Computed values

1. clean Cu(111), H2O adsorbed on a full inhibitor layer of pivalic acid (bound by tBuCOOH → C5H9O2* + ½ H2; 3.4 per nm²), 1.48 nm² supercell, gas pressure 10 Pa: transition-state theory on r2SCAN+rVV10 (remark: this method missed its lab check on layers' densities and losses) log10 of the fractional coverage of physisorbed or chemisorbed intact molecules in equilibrium with the gas at 250 °C, not counting reactions -1.6
2. amorphous SiO2 with 4.1 OH per nm², dichlorodimethylsilane adsorbed, 1.45 nm² cell, gas at 10 Pa: transition-state theory on r2SCAN+rVV10 (remark: not checked against measurements; one patch of a glass that a learned potential made; the slab has a lower form) log10 of the fractional coverage of physisorbed or chemisorbed intact molecules in equilibrium with the gas at 250 °C, not counting reactions -5.5
3. amorphous Al2O3 with 7.2 OH per nm², H2 adsorbed on a full inhibitor layer of CF3COOH (bound by CF3COOH + OH* → C2O2F3* + H2O; 3.6 per nm²), 1.11 nm² cell, gas at 10 Pa: transition-state theory on HSE06-D3(BJ)//r2SCAN+rVV10 (remark: r2SCAN+rVV10 missed its lab check on layers' densities and losses; one patch of a glass that a learned potential made; the slab has a lower form) log10 of the fractional coverage of physisorbed or chemisorbed intact molecules in equilibrium with the gas at 250 °C, not counting reactions -8.0
4. clean Mo(110), bis(tert-butylimido)bis(dimethylamido)molybdenum adsorbed on a full inhibitor layer of acetylacetone (enol) (bound by Hacac → C5H7O2* + ½ H2; 3.3 per nm²), 1.54 nm² supercell, gas pressure 10 Pa: transition-state theory on r2SCAN+rVV10 (remark: not checked against measurements; with estimated vibrations) log10 of the fractional coverage of physisorbed or chemisorbed intact molecules in equilibrium with the gas at 250 °C, not counting reactions -9.1
5. wurtzite CoO(0001) with 5.7 bridging OH per nm² (a model of native cobalt oxide), tetraisopropoxohafnium adsorbed, 1.40 nm² supercell, gas pressure 10 Pa: transition-state theory on r2SCAN+rVV10 (remark: not checked against measurements; includes a rearrangement of the surface) log10 of the fractional coverage of physisorbed or chemisorbed intact molecules in equilibrium with the gas at 250 °C, not counting reactions 0.0
6. clean W(110), tetrakis(dimethylamido)hafnium adsorbed on a full inhibitor layer of isopropanol (bound by iPrOH → C3H7O* + ½ H2; 4.0 per nm²), less one molecule per cell,, 1.48 nm² supercell, gas pressure 10 Pa: transition-state theory on rev-vdW-DF2//r2SCAN+rVV10 (remark: not checked against measurements; with estimated vibrations) log10 of the fractional coverage of physisorbed or chemisorbed intact molecules in equilibrium with the gas at 250 °C, not counting reactions -10.3
7. a-TiO2 (4.1 OH/nm²), TiCl4 adsorbed on a full inhibitor layer of bis(dimethylamino)dimethylsilane (bound by SiMe2(NMe2)2 + H* → SiC4H12N* + C2H7N; 2.0 per nm²), 1.46 nm² supercell, gas pressure 10 Pa: transition-state theory on r2SCAN+rVV10 (remark: not checked against measurements; one patch of a glass that a learned potential made; with estimated vibrations) log10 of the fractional coverage of physisorbed or chemisorbed intact molecules in equilibrium with the gas at 250 °C, not counting reactions -7.4
8. clean (010) surface of orthorhombic NiSi (Pnma, b < a and b < c), MoCl5 adsorbed, 1.13 nm² supercell, gas pressure 10 Pa: transition-state theory on rev-vdW-DF2//r2SCAN+rVV10 (remark: not checked against measurements; the slab has a lower form) log10 of the fractional coverage of physisorbed or chemisorbed intact molecules in equilibrium with the gas at 250 °C, not counting reactions 0.0
9. amorphous Si3N4 with 4.3 NH2 and 4.3 NH per nm², bis(cyclopentadienyl)dimethylhafnium adsorbed, 1.16 nm² cell, gas at 10 Pa: transition-state theory on ωB97M-V//r2SCAN+rVV10 (remark: not checked against measurements; one patch of a glass that a learned potential made; the slab has a lower form) log10 of the fractional coverage of physisorbed or chemisorbed intact molecules in equilibrium with the gas at 250 °C, not counting reactions -5.3
10. a-HfO2 (6.7 OH/nm²), dichlorobis(cyclopentadienyl)hafnium adsorbed on a full inhibitor layer of aniline (bound by aniline + OH* → C6H6N* + H2O; 4.2 per nm²), 1.19 nm² supercell, gas pressure 10 Pa: transition-state theory on ωB97M-V//r2SCAN+rVV10 (remark: not checked against measurements; one patch of a glass that a learned potential made; with estimated vibrations) log10 of the fractional coverage of physisorbed or chemisorbed intact molecules in equilibrium with the gas at 250 °C, not counting reactions -6.3
11. hydroxylated m-ZrO2(-111) with 4.5 bridging OH/nm², bis(ethylcyclopentadienyl)ruthenium adsorbed on a full inhibitor layer of acetylacetone (enol) (bound by Hacac + OH* → C5H7O2* + H2O; 3.0 per nm²), 1.33 nm² supercell, gas pressure 10 Pa: transition-state theory on HSE06-D3(BJ)//r2SCAN+rVV10 (remark: not checked against measurements; with estimated vibrations) log10 of the fractional coverage of physisorbed or chemisorbed intact molecules in equilibrium with the gas at 250 °C, not counting reactions -8.4
12. clean (100) surface of TiN, tricarbonyl(1,3-cyclohexadiene)ruthenium adsorbed on a full inhibitor layer of butanethiol (bound by BuSH → C4H9S* + ½ H2; 5.6 per nm²), less one molecule per cell,, 1.78 nm² supercell, gas pressure 10 Pa: transition-state theory on r2SCAN+rVV10 (remark: not checked against measurements; the reference layer relaxed to a lower form; with estimated vibrations) log10 of the fractional coverage of physisorbed or chemisorbed intact molecules in equilibrium with the gas at 250 °C, not counting reactions -10.3